Q: What does HISS give for a complex of a Mg-for-Hf substitution and a H interstitial in HfZrO4 (HZO) (space group Pc) (μ_tot(q = -2) = 1 μB, μ_tot(q = -3) = 0 μB) (remark: one charge is never the lowest (negative U); the pair isn't bound at some charges; such values missed their lab check)?
A: The vertical photoionization energy for electron emission from charge state -3 is 5.21 eV.

Task: estimate the DD-r2SCAN result for a complex of an Y-for-Hf substitution and a H interstitial in monoclinic hafnium oxide (μ_tot(q = +1) = 1 μB, μ_tot(q = 0) = 0 μB) (remark: the host also self-traps holes; such values missed their lab check).
Answer: vertical photoionization energy for hole emission from charge state +1 2.17 eV